{"compound": "monoclinic Cs₂LiGaHF₅", "space_group": "Cm", "method": "DFT-PBE", "energy of mixing from Cs2LiGaF6 and Cs2LiGaH6 in the P-3m1 structure [meV/atom]": -24.97}
{"compound": "monoclinic Cs₂LiGaH₅F", "space_group": "Cm", "method": "DFT-PBE", "remark": "doubtful: the cell and its end members may not have kept one structure", "energy of mixing from Cs2LiGaF6 and Cs2LiGaH6 in the P-3m1 structure [meV/atom]": -36.22}